Simulation summary

Within DFT-HSE06, Ag3InGa20S32 (space group I-42m) is found to have a calculated band gap of 1.33 eV.
V3Te2 (space group I4/mmm) was studied in r2SCAN+rVV10, where its calculated band gap equals 0.00 eV.